BaSnHf2O6 in P4/mmm by PBE -> hole mass (harmonic mean over directions) 0.533 m_e